Simulation summary

Crystal & Space group & System & Method & Remark & Result \\
\hline
(100) face of TiN with no adsorbed species & - & one impact of a neutral 15 eV Ar atom, impact along the surface normal, target point offset 0.1 Å from the center of the largest top-layer opening, initial lateral distances 1.40 and 1.58 Å to top N atoms, substrate temperature 0 K, depths referenced to the highest host atom, positive inward & r2SCAN molecular dynamics & one trajectory, not a mean & gain in potential energy (at 66.1 fs) 9.79 eV; gain in potential energy (at 85.8 fs) 8.49 eV; gain in potential energy (at 102.6 fs) 4.70 eV; gain in potential energy (at 116.6 fs) 5.23 eV; gain in potential energy (at 130.7 fs) 4.12 eV; gain in potential energy (at 144.7 fs) 4.29 eV \\
bare Ta(110) & - & surface Ta atom (bonded to 10 Ta, and to Ga of the adsorbate; level with the adsorbate-free surface's top heavy atom; one of 2 alike) beside reacted GaMe3 (split into CH3Ga (on Ta) and 2 × CH3 (on Ta)), coverage 0.81 per nm² & PBEsol ΔSCF on r2SCAN+rVV10 geometries & its lab check passed, but had no case like this; other products may be lower & core-level Ta 4f7/2 binding energy (from the Fermi level, calibrated to one measured line) 21.75 eV; core-level Ta 4f7/2 binding-energy shift (relative to the substrate's own line) 0.18 eV \\
vapor-phase conversion of IrH(CO)$_3$ into IrH(SiH$_3$)$_2$(CO)$_3$ via Si$_2$H$_6$ oxidative addition & - & - & ωB97M-V//ωB97X-D3(BJ) & this method missed its lab check on activation energies & activation enthalpy at 298 K (from separated reactants, singlet path) 14.7 kJ/mol \\
carbon & Fd$\bar{3}$m & Si substituting for C at the Lomer dislocation, Burgers vector 1/2⟨110⟩, line along ⟨110⟩, glide plane (001), core structure: 5/7 ring, one defect per 10.1 Å of line & r²SCAN & this method missed its lab check in Si; the crystal between the cell's cores is strongly sheared & binding energy to the dislocation (positive if they attract, Fermi level 0.05 eV above the valence band) 4.44 eV; binding energy to the dislocation (positive if they attract, Fermi level 3.5 eV above the valence band) 4.44 eV \\
zinc-blende gallium(III) antimonide & - & vanadium-on-gallium substitution & DD-RSH-CAM & an unsure finite-size correction; unreliable, as a larger cell changes the relaxation energy greatly; this method missed its lab check on levels & relaxation energy (electron capture at charge 0) 0.17 eV; mean phonon energy (electron capture at charge 0) 14 meV \\
polar orthorhombic (Pca21) ZrO$_2$ with Y on 3.12% of the cation sites and H on 1.56% of the anion sites & - & unstressed, one Zr$_{31}$YO$_{63}$H SQS, +P to −P along the lowest unconstrained path located, 32 f.u. switched & PBEsol & not checked against measurements; its saddle is one of uniform reversal & switching barrier 37.3 meV per formula unit \\
zinc monoselenide & F$\bar{4}$3m & shear plane (111), shear direction [11$\bar{2}$], remaining stresses zero & r²SCAN & not checked against measurements; another distortion may set in much earlier & engineering shear strain at the peak stress 56 % \\
wurtzite ZnO(0001) sandwiched between short-circuited W-terminated WN(0001) electrodes & - & 8 cation planes thick, NiAs-type WN strained to fit the film, single domain & LDA on r2SCAN+rVV10 geometries & the same calculation in HSE06 missed its lab check; an interface reacted; carriers spilled into the film in r2SCAN+rVV10, so barriers and fields reflect a pinned band edge, not the interface & electron barrier (interface that the polarization points away from) 0.00 eV; electron barrier (interface that the polarization points toward) -1.36 eV; hole barrier (interface that the polarization points away from) 0.77 eV; hole barrier (interface that the polarization points toward) 2.12 eV \\
bare (111)-oriented rhodium surface & - & I atom (bonded to Ti, and to 2 Rh of the surface) of intact adsorbed TiI4, at a coverage of 1.01/nm² & r2SCAN+rVV10 & partly dissociated, with a bond stretched by over 18%; at best metastable, as a reacted form is lower & bond length I-Ti 2.93 Å; shortest bond length I-Rh (to the surface) 2.68 Å; longest bond length I-Rh (to the surface) 2.75 Å; height above the adsorbate-free surface's top heavy atom 2.4 Å \\
the CsCl-type IrAl(110) / one sheet of graphene / CsCl-type IrAl(110) junction & - & listed from the bottom up, matched at 4:10:4 surface cells, strained by up to 1.4%, each crystal's close-packed rows turned from the last one's by 6° then 6°, taking the sheet's zigzag rows & r2SCAN+rVV10 & an idealized interface & interlayer spacing (between the lower IrAl and the graphene) 3.57 Å; shortest Al-C distance (between the lower IrAl and the graphene) 3.49 Å; shortest Ir-C distance (between the lower IrAl and the graphene) 3.70 Å \\
zinc-blende gallium monophosphide & F$\bar{4}$3m & vanadium-on-gallium substitution, net spin moment: 2 μB for charge 0, 3 μB for charge -1 & r²SCAN & - & mass-weighted displacement ΔQ between the charge states (0/-1) 1.97 amu^½ Å; largest displacement of an atom between the charge states (0/-1) 0.17 Å \\
aqueous equilibrium [As(HPO$_4$)(OH)$_4$]⁻ + H$_3$PO$_4$ ⇌ [As(H$_2$PO$_4$)$_2$(OH)$_4$]⁻ & - & ligand, in any protonation state: phosphate & ωB97M-V/SMD//B3LYP-D4 with 12 explicit outer waters & not checked against measurements, and ωB97M-V/SMD's mean absolute error on binding constants is 2.5 log units & log10 of the equilibrium constant at 25 °C -4.3; standard Gibbs energy of reaction at 25 °C 24.4 kJ/mol \\
hafnium dioxide & Pca2$_1$ & polar orthorhombic cell, lattice parameters b < c < a, [010] uniaxial tension, remaining stresses fully relaxed & PBEsol & the same calculation in r2SCAN missed its lab check & ideal tensile strength (first peak of the true stress) 40.9 GPa \\
gas-phase formation of NbHBr$_4$ and SiBr(CH$_3$)$_3$ from NbBr$_5$ and SiH(CH$_3$)$_3$ via ligand exchange & - & - & ωB97X-D3(BJ) & - & Nb-H distance (new bond in the first product) 1.69 Å; Nb-H Mayer bond order (new bond in the first product) 0.94; Hirshfeld charge on the Nb in the first product 0.59 e; Si-Br distance (new bond in the second product) 2.24 Å; Si-Br Mayer bond order (new bond in the second product) 1.06; Hirshfeld charge on the Si in the second product 0.37 e \\
germanium-I & - & sulfur on a lattice site neighboring aluminum on a lattice site, net spin moment: 1 μB for charge 0, 0 μB for charge -1 & HSE06 & it has rearranged away from the named sites; such values missed their lab check & relaxation energy (charge -1, from the geometry of charge 0) 0.26 eV \\
gaseous AlC12H25N2, the monomer of Al2(C8H15N2)2(Et)4 (C8H15N2 has SMILES CCC(C)N=C1CCC[N-]1) & - & of the crystal in space group P21/c, Z = 2 (primitive cell) & rev-vdW-DF2 & - & lowest harmonic wavenumber 15 cm-1 \\
the reaction SiCl4* → SiCl3* + Cl* on Si-terminated ZrSi2(021) (axes c < a < b) & - & - & harmonic transition-state theory on RPBE//rev-vdW-DF2 & DFT didn't follow the whole path; the reactant is unbound in this method, so this means little & log10 of the forward rate constant in s⁻¹ (200 °C) 4.6; log10 of the forward rate constant in s⁻¹ (300 °C) 5.9; log10 of the forward rate constant in s⁻¹ (400 °C) 6.9 \\
Ti5Si3 & P63/mcm & C trapped at a vacancy of Ti, the lowest of the inequivalent Ti sites, C next to 5 Ti & r2SCAN+rVV10 on rescaled r2SCAN geometries & not checked against measurements; includes the vacancy's move to another kind of site; a site further from the vacancy may bind it more & binding energy of interstitial C to the vacancy (positive if they attract, without zero-point energy) -1.55 eV; binding energy of interstitial C to the vacancy (positive if they attract, with zero-point energy from r2SCAN) -1.54 eV \\
ordered Hf$_{0.5}$Zr$_{0.5}$O$_2$ & Pc & tungsten-on-hafnium substitution neighboring an aluminum-on-zirconium substitution, polar orthorhombic phase, Hf and Zr in alternate (001) planes, charge 0, spin 1/2, about C1 symmetry, nucleus: Zr with 7 O at 2.03 to 2.31 Å, 3.45 Å from the atom with the most spin & HSE06 & hardly checked against measurements for such a metal; the isotropic part is numerically unsure by about 3 MHz; the isotropic part lacks core polarization & isotropic ⁹¹Zr hyperfine coupling a -8.83 MHz \\
alpha-Al2O3 & R-3c & Ca on Al's site next to Si on Al's site, charge +2, spin 1, about C1 symmetry, nucleus: O with 3 Al at 1.86 to 1.94 Å, 1 O at 2.13 Å and 1 Ca at 2.14 Å, 5.82 Å from the atom with the most spin & r2SCAN on HSE06 geometries & - & quadrupole coupling eQVzz/h of ¹⁷O -6.00 MHz; net spin on the atom (in its Voronoi cell) 0.406 electrons \\
β-Si$_3$N$_4$(0001) surface terminated with 6.0 NH$_2$ and 6.0 NH per nm² & - & band of the Si-N stretch of NH bonded to Hf and Si (mixed with the motion of the slab's own bonds; twist of NH2 bonded to Hf and Si; 2 modes per cell) at the reacting site before the step N-Hf(NH2)(NMe2)2* + NH3 → N-Hf(NH2)2(NMe2)* + HNMe2 (earlier: Hf(NMe2)4 binds at N-H and loses NMe2 as HNMe2, then NH3 replaces the grafted group's NMe2 with NH2, releasing HNMe2), simulation cell of 1.5 nm² & PBEsol & such values missed their lab check in r2SCAN+rVV10 & harmonic wavenumber (intensity-weighted mean) 865 cm-1 \\
Al(C$_2$H$_5$)Cl* dissociating to AlCl* + C$_2$H$_5$* on Al/Cu-terminated θ-CuAl$_2$ (101) & - & - & rev-vdW-DF2 & this method puts whole depositions too far uphill & reaction energy (each species adsorbed separately) 0.08 eV \\
YF$_3$(010) & - & ligand transfer F* + HCl → Cl* + HF, which hands Cl to a top Y atom (originally bonded to 8 F), cell area 1.66 nm² & r2SCAN+rVV10 & - & length of the new Cl-Y bond in the product 2.74 Å \\
theta-TaN & P-6m2 & S on N's site next to a vacancy of N, in the lowest form on its migration path & r²SCAN & not checked against measurements & local moment on the solute 0.0 μB; change in the total moment from the defect 1.5 μB \\
non-crystalline In-Ga oxide of metal composition In:Ga = 1:5 & - & Ga atom (bonded to 4 O at 1.83 to 1.86 Å), quenched structure 5, no defects & r2SCAN with semicore states & such values missed their lab check; a learned potential made the glass & quadrupole coupling C_Q of ⁷¹Ga 12.3 MHz \\
non-crystalline In-Ga oxide of metal composition In:Ga = 2:1 & - & O atom (neighbours In at 2.08 Å (which has 5 O), In at 2.11 Å (5 O), In at 2.18 Å (6 O); 2.24 Å from the defect) at an O vacancy (charge +2; the missing O was bonded to 3 In; nearest metals In at 2.2 Å, In at 2.3 Å, In at 2.5 Å, In at 3.4 Å and In at 3.4 Å) & r²SCAN & such values missed their lab check; a learned potential made the glass & quadrupole coupling C_Q of ¹⁷O 5.51 MHz; field-gradient asymmetry η 0.29 \\
non-crystalline Ga-Zn oxide of metal composition Ga:Zn = 1:1 & - & Ga atom (bonded to 5 O; 2.60 Å from the defect) at interstitial H (charge +1; as a hydroxyl; nearest metals Zn at 2.4 Å, Ga at 2.4 Å, Zn at 2.4 Å, Ga at 2.6 Å and Zn at 3.0 Å) & r²SCAN & not checked against measurements; a learned potential made the glass; without the cell's charged background, about 0.2 eV higher per unit of positive charge; with the core hole its sign may differ & initial-state Ga 1s binding-energy shift (relative to its element's mean in the defect-free film) 0.31 eV; initial-state Ga 1s binding-energy shift (relative to the same atom without the defect) 0.16 eV \\
reaction H2* → 2 H* on Al-terminated γ-TiAl(110) precovered with 10.2 CH3 per nm² & - & A = 1.37 nm² & harmonic transition-state theory on r2SCAN+rVV10//rev-vdW-DF2 & the same calculation in rev-vdW-DF2 missed its lab check on clean surfaces' barriers; the layer has a lower arrangement that the search missed; the surface itself rearranges; counts from the reactant's rearranged layer; may include a further rebuilding of the surface; the slab's lower magnetic state isn't used & log10 of the reaction probability per collision from the gas (300 °C, if the layer doesn't block it) -11.8 \\
Ge at the Σ5 (001) twist GB in fcc Cu & - & solute coverage of one atom per 0.64 nm² & r²SCAN & this method missed its lab check & segregation energy from a substitutional site in bulk Cu (negative if bound) (most stable site) -0.25 eV \\
bare (111)-oriented iridium surface & - & ordered monolayer of the sulfonic acid C12H26O3S (R-SO3H → RSO3* + ½ H2, R = dodecyl) & optB88-vdW on rev-vdW-DF2 geometries & not checked against measurements; a thicker slab probably binds a little more strongly; a small difference, which magnifies errors & reaction energy per added molecule (on going from 3.93 to 4.49 per nm², negative if favourable) -2.1 eV; reaction energy per added molecule (on going from 4.49 to 5.24 per nm², negative if favourable) -1.0 eV \\
β-carborundum & - & hafnium-on-carbon substitution, +2 charge state, Hf relaxes to an interstitial-like position next to the vacated site & HSE06 (partly with r2SCAN force constants) + T-matrix & not checked against measurements; the defect's scattering is probably a little low; a charged defect's resonance can depend on the cell's size; from a small supercell, whose images affect the defect strongly & lowest resonant phonon-scattering frequency (sharp or broad, from the scattering phase shifts) 3.8 THz \\
MgO & Fm-3m & B on Mg's site next to a vacancy of O, charge +2, spin 1/2, about Cs symmetry, nucleus: O with 6 Mg at 2.08 to 2.13 Å, 2.08 Å from the atom with the most spin, mean of 2 alike & r2SCAN on HSE06 geometries & in a test radical the isotropic part was over 25% off the all-electron value & isotropic ¹⁷O hyperfine coupling a -20.3 MHz; axial ¹⁷O hyperfine coupling b (A∥ = a + 2b) -3.73 MHz \\